DFT results

At the HSE06 level, the (001) tetragonal Mn3Si4 surface (I4/mmm, No. 139) (9.2 Å film) shows a DOS within ~0.2 eV of E_F of 0.258 states/eV per atom, a spin polarization ratio near the Fermi energy of -26.11 % and a maximum site-projected spin moment of 1.052 Bohr magnetons. According to PBEsol, phosphorus at the sulfur position (4-fold site) in cubic MgV4S8 (F-43m, No. 216) (1 in 32) (remark: doubtful: the moment doesn't fit the electron count, so bands are partly filled on this k-mesh) has a calculated HOMO-LUMO energy gap ΔE_HL of 0.000 eV. At the rVV10 level, monoclinic NbSn2S4Se2 (C2/m, No. 12) shows a DOS within ~0.4 eV of E_F of 0.358 states/eV per atom. At the r2SCAN level, monoclinic PtNiAl3 (P2_1/m, No. 11) shows a volume per atom of 14.8 Å³ per atom. According to WC, the (0001) surface of Sn (P63/mmc) (15.1 Å film, hydrogen-capped) has a DOS within ~0.2 eV of E_F of 0.028 states/eV per atom. According to HSE06, the (010) orthorhombic NbCoP surface (Pnma, No. 62) (5.4 Å film) has a calculated band gap E_g of 0.00 eV. According to rVV10, iron at the osmium position in monoclinic OsClBr3 (Cc, No. 9) (1 in 6) has a ΔE_sub of -1.36 eV. At the r2SCAN level, tetragonal Ti2Ni12AlGa (I4/mmm, No. 139) shows a density of 8.330 g cm⁻³, an avg. NN distance r_NN of 2.494 Å, a lattice parameter along the a axis of 5.047 Å, a length of lattice vector c of 14.04 Å, a mean bond length at the Ga site for 12-fold coordination of 2.501 Å and a mean bond length at the Al site for 12-fold coordination of 2.500 Å. According to EAM (force field), CoPt2Cu (I4/mmm) (remark: without LO-TO splitting) has a maximum zone-center phonon frequency (no LO-TO splitting) of 242 cm-1. At the r2SCAN level, the (100) surface of CrRh3 (I4/mmm) (7.5 Å film) shows a DOS within ~0.2 eV of E_F of 1.283 states/eV per atom, a spin polarization ratio near the Fermi energy of 31.44 % and a maximum site-projected spin moment of 3.399 Bohr magnetons. According to PET-OMat-S (machine-learned potential), Co3Ga2 (P4/mmm) has a volume per atom of 11.8 Å³ per atom. According to PBEsol, rock-salt aluminum phosphide (remark: doubtful) has a DOS within ~0.4 eV of E_F of 0.344 states/eV per atom. According to HSE06, the (010) surface of Ca3Pt4Si2 (C2/m) (8.5 Å film) (remark: doubtful: it includes the strain energy of another functional's geometry) has a surface energy of 1.10 J/m2. According to PBEsol, Ta substituting for Ti in Ti8Co2PdSb4 (C2) (1 in 16) has a ΔE_sub of 0.64 eV. According to r2SCAN, triclinic CuAg3Ge2S6 (P1, No. 1) has a volume per atom of 21.1 Å³ per atom. At the HSE06 level, a neutral N interstitial in InAlN2 (Pmn21) (32-atom cell, from the pure elements) (remark: doubtful: it includes the strain energy of another functional's geometry) shows a defect formation energy of 4.13 eV. According to PBEsol, the (110) tetragonal W5Mo4 surface (I4/mmm, No. 139) (13.3 Å film) has an E_vac − E_F of 4.72 eV. When undoped BeO (P63mc) is measured, the band gap is 10.59 eV (ground-state structure, not zinc-blende; at Γ). At the revPBE0 level, a neutral Be vacancy in BeO (P63/m) (36-atom cell) shows a calculated widest gap in the density of states around E_F of 5.989 eV, a calculated HOMO-LUMO energy gap ΔE_HL of 0.000 eV, a M_tot per cell of 2 Bohr magnetons and a maximum site-projected spin moment of 0.604 Bohr magnetons. According to r2SCAN, tetragonal Ta3Ti3In2 (I4mm, No. 107) has a volume per atom of 18.4 Å³ per atom. According to HSE06, the (11-20) rhombohedral MgZr3Rh4 surface (R-3m, No. 166) (11.4 Å film) (remark: doubtful: it includes the strain energy of another functional's geometry) has a surface energy of 1.49 J/m2. At the HSE06 level, the (0001) rhombohedral Co3Zn2Ge2 surface (R-3m, No. 166) (19.3 Å film) (remark: doubtful: it includes the strain energy of another functional's geometry) shows a surface energy of 1.25 J/m2. According to optB88-vdW, the (110) cubic ScZrIrAg surface (F-43m, No. 216) (9.3 Å film) has an E_vac − E_F of 4.10 eV. According to r2SCAN+SOC, tetragonal Ca2BiAs (P4/mmm, No. 123) (remark: doubtful) has a DOS within ~0.2 eV of E_F of 0.455 states/eV per atom and a Fermi-surface average of v_F of 7.291 10⁵ m/s. At the r2SCAN+SOC level, the (100) tetragonal BaMg2AuAg surface (I4mm, No. 107) (4.5 Å film) (remark: doubtful) shows a DOS within ~0.2 eV of E_F of 0.504 states/eV per atom. According to r2SCAN, Ti4In2C (I41/amd) has a lattice parameter along the a axis of 4.202 Å and a length of lattice vector c of 25.83 Å. At the HSE06 level, a (110) film of Ti2TaMo3 (about 9 Å thick, with Zr for the outermost Ti) shows a calculated band gap E_g of 0.00 eV. According to HSEsol, the (010) orthorhombic TiW3 surface (Immm, No. 71) (8.9 Å film) has a calculated band gap E_g of 0.00 eV. According to rVV10, a sheet of orthorhombic YTeBr (Pmmn, No. 59) (1 layer) has an E_f of -1.67 eV per atom. At the BLYP level, orthorhombic Co3Cu4 (Imm2, No. 44) shows a total magnetic moment per atom of 0.67 μB per atom. At the r2SCAN level, the (110) tetragonal Sc5MnCu4 surface (P4/mmm, No. 123) (6.7 Å film) shows an E_vac − E_F of 3.48 eV. According to r2SCAN+D4, the (11-20) trigonal HgBi2 surface (P-3m1, No. 164) (9.0 Å film) has an E_vac − E_CBM of 3.68 eV. At the r2SCAN+D3(BJ) level, gallium at the aluminum position in tetragonal CaCu2Al2 (I4/mmm, No. 139) (1 in 10) shows a DOS within ~0.4 eV of E_F of 0.457 states/eV per atom.